- CaLaBiZrO6 (R3), keeping the SrLaBiZrO6 lattice: HSE theoretical lowest direct bandgap 4.898 eV, median ħω of optical transitions 9.000 eV
- TaRuP (Pnma): r²SCAN crystal density 12.39 g/cc, nearest-neighbor distance averaged over all atoms 2.447 angstrom, lattice parameter a 6.306 angstrom, unit-cell edge length b 3.713 angstrom, unit-cell parameter c 7.166 angstrom, mean bond length between the Ru site and its 12 nearest neighbours 2.698 angstrom
- gadolinium orthogallate (Pm-3m): r²SCAN B0 210 GPa
- Co5Ru4Ni (P3m1): MS-B86bl (remark: doubtful: it includes the strain energy of another functional's geometry) formation energy 0.15 eV/atom